Calculated properties

YBi2ScO8 (space group P2/c, no. 13)
functional: r²SCAN+rVV10
density: 7.40 g/cm³
decomposition energy (negative if stable): 32 meV/atom
energy of cohesion: 5.26 eV atom⁻¹

Au2CrAl (space group I4/mmm, no. 139)
functional: DFT-r2SCAN
magnetic moment: 0.0 Bohr magnetons per atom

ZrMo3Co3NiSi4 (space group P1, no. 1)
functional: DFT-r2SCAN
largest local moment: 0.62 Bohr magnetons
saturation magnetization: 0.00 T
absolute DOS spin polarization at E_F: 0.00 %
magnetic energy difference ΔE = E_other − E_FM (lowest-energy other order): -5 meV per magnetic atom

Sc6Hf2N7 (space group Fm-3m), dilute O solute
functional: DFT-r2SCAN
E_sol(O_N): -6.30 eV
enthalpy of solution of O substituting for N at the solubility limit: 0.71 eV
volume change per O atom substituting for N: -1.1 Å3

WSi2N4 (space group P63/mmc)
functional: DFT-r2SCAN
density: 6.71 g/cm³
decomposition energy (negative if stable): -74 meV/atom
energy of cohesion: 6.31 eV atom⁻¹

ThSe (space group I41md, no. 109)
functional: r²SCAN+rVV10
density: 9.55 g/cm³
decomposition energy (negative if stable): 127 meV/atom
energy of cohesion: 6.15 eV atom⁻¹
DOS at E_F: 0.53 per eV per atom
expt.: ThSe (NaCl type, Fm-3m): density 10.2 g/cm³ (X-ray density, X-ray diffraction)

BaCuGe(11-24) surface (space group P63/mmc, no. 194)
functional: DFT-r2SCAN
E_surf: 0.7 J/m^2

Hf4AlC3 (space group P63/mmc, no. 194)
functional: DFT-r2SCAN
magnetic moment: 0.0 Bohr magnetons per atom